Q: What does HSE06 give for a substitutional As impurity at the Si site paired with a vacancy on the C sublattice (As<sub>Si</sub>–V<sub>C</sub>) in 4H-silicon carbide (4H polytype, charge +2, spin 1/2, on the hexagonal site of C and the hexagonal site of Si, about C3v symmetry, nucleus: C with 3 Si at 1.89 to 1.90 Å and 1 As at 1.95 Å, 1.95 Å from the atom with the most spin, mean of 3 alike)?
A: The smallest-magnitude principal value of the ¹³C hyperfine tensor is 9.28 MHz, the middle principal component of the carbon-13 HFC tensor (ordered by magnitude) is 9.46 MHz, the largest-magnitude principal value of the ¹³C hyperfine tensor is 24.6 MHz and the core polarisation term of the ¹³C isotropic HFCC is -4.92 MHz.